Calculated properties

Q: What does r2SCAN on HSE06 geometries give for W on Si's site in 4H-SiC (P63mc) (4H polytype, charge +1, spin 1/2, on the quasi-cubic site of Si, about Cs symmetry, nucleus: Si with 4 C at 1.87 to 1.90 Å, 3.09 Å from the atom with the most spin) (remark: the isotropic part lacks core polarization)?
A: The isotropic ²⁹Si hyperfine coupling a is -74.3 MHz and the axial ²⁹Si hyperfine coupling b (A∥ = a + 2b) is -3.92 MHz.

Q: What does GGA-PBEsol give for Cr substituting for B in boron nitride (BN) (F-43m, no. 216) (charge +1, 2 unpaired electrons) (remark: from a small supercell, whose images affect the defect strongly)?
A: The on-site force constant of Cr (in any direction) is 36.1 eV/Å².

Task: estimate the scalar-relativistic LDA result for an isolated system of one neutral sodium atom and one neutral titanium atom (lowest electronic state found, relative to the separate atoms) (remark: not checked against measurements).
Answer: interaction energy (0.125 Å apart) 11884.4 eV, interaction energy (0.15 Å apart) 8641.4 eV, interaction energy (0.2 Å apart) 4951.0 eV, interaction energy (0.25 Å apart) 3091.7 eV, interaction energy (0.3 Å apart) 2079.7 eV and interaction energy (0.35 Å apart) 1480.7 eV

Q: What does PBE0-D3(BJ) give for the gas-phase reaction TiCl3(OEt) → TiCl3(OH) + C2H4?
A: The magnitude of the transition state's imaginary frequency is 1119 cm-1, the C-H distance in the transition state (breaking bond) is 1.235 Å, the O-C distance in the transition state (breaking bond) is 2.192 Å and the O-H distance in the transition state (forming bond) is 1.559 Å.

Q: What does r²SCAN give for P at the (20-21)[1-210] symmetric tilt grain boundary in hcp Ru (one solute atom per 0.72 nm²) (remark: only its sign was checked against measurements; the host has moments that may be an artifact)?
A: The Rice-Wang change in the work of separation per solute atom (negative if embrittling) (solute at its most stable site on either fracture surface) is -1.84 eV and the change in the work of separation per area (solute at its most stable site on either fracture surface) is -0.41 J/m².

Task: estimate the HSE06 on r2SCAN geometries result for a Ga atom (neighbours O at 1.84, 1.85, 1.86 and 1.88 Å; nearest metal Zn at 3.12 Å; 4.6 Å from the defect) at an O vacancy (charge +1; the missing O was bonded to 1 In and 3 Zn; nearest metals Zn at 1.9 Å, Zn at 2.0 Å, In at 2.2 Å, Zn at 2.4 Å and Ga at 3.4 Å) in non-crystalline InGaZnO4 (remark: a learned potential made the glass; it may ionize in a larger cell; this form is never the stable one in HSE06).
Answer: net s spin on the atom (in its PAW sphere) 0.007 electrons, net p spin on the atom (in its PAW sphere) 0.004 electrons and net d spin on the atom (in its PAW sphere) 0.000 electrons

Q: What does r²SCAN give for H in an interstitial position in ordered Hf0.5Zr0.5O2 (Pc, no. 7) (net spin 1 μB at charge 0 and 0 μB at charge -1) (remark: one charge is never the lowest (negative U); such values missed their lab check)?
A: The relaxation energy (charge 0, from the geometry of charge -1) is 1.81 eV.

Task: estimate the ωB97X-D3(BJ) result for gaseous AsI2⁻ (singlet, anion of: arsenic diiodide) (remark: a ground state's spin is unsure).
Answer: harmonic wavenumber (mode 1 of 3 in ascending order) 70 cm-1, harmonic wavenumber (mode 2 of 3 in ascending order) 224 cm-1 and harmonic wavenumber (mode 3 of 3 in ascending order) 231 cm-1

Q: What does r2SCAN+rVV10 give for a free-standing (101) film of 8 cation layers cut from polar orthorhombic (Pca21) HfO2 (polar axis c, with 3 × (O replaced by 2 F) on each face per 36 Å² cell) (remark: not checked against measurements; includes the effect of the field from its faces' net charge; it may have no barrier to the lower form; only metastable)?
A: The excess energy per surface area (mean of both faces, relative to the crystal and free HF and H2O at 0 K) is -0.660 J/m², the energy relative to the bulk monoclinic (P21/c) phase and free HF and H2O at 0 K is -142.8 meV per cation, the energy change from the bare film (per O replaced by 2 F, taking up HF and giving off H2O, negative if favorable) is -2.294 eV and the energy above the lowest structure found for this film is 66 meV per cation.

Q: What does r²SCAN give for bcc Mo symmetric tilt Σ9 (221)/[1-10] GB with Ag solute (one solute atom per 0.89 nm²) (remark: only its sign was checked against measurements)?
A: The Rice-Wang change in the work of separation per solute atom (negative if embrittling) (solute at its most stable site on either fracture surface) is -1.39 eV and the change in the work of separation per area (solute at its most stable site on either fracture surface) is -0.25 J/m².

Q: What does HISS give for an O vacancy near the interface of SiO2 on a Si0.5Ge0.5(001) layer strained to the Si lattice (0.9 Å into the Si0.5Ge0.5 from interface 1, total charge 0, reaction: Si-Si + H2 → Si-H + H-Si) (remark: one path at one site in one model; the reactants have a lower arrangement; not checked against measurements)?
A: The energy of the initial state relative to the neutral site alone and H2 in the gas is 0.12 eV.

Task: estimate the ωB97X-D3(BJ) result for the gas-phase reaction Hf(MeCp)2(CH3)2 + cyclo[NHSiH2NHSiH2] → Hf(cyclo[NSiH2NHSiH2])(MeCp)2(CH3) + CH4 (second reactant: a molecular model of a silazane ring of two Si; surface modeled: silicon nitride).
Answer: Hf-N distance (new bond in the first product) 2.07 Å, Hf-N Mayer bond order (new bond in the first product) 0.97, Hirshfeld charge on the Hf in the first product 0.56 e, H-C distance (new bond in the second product) 1.10 Å and H-C Mayer bond order (new bond in the second product) 1.00